Within r2SCAN+rVV10, Tl4ICl3 (Cm) is found to have an I–neighbour distance averaged over the 7 closest atoms of 3.416 Å and a Cl–neighbour distance averaged over the 7 closest atoms of 3.355 Å.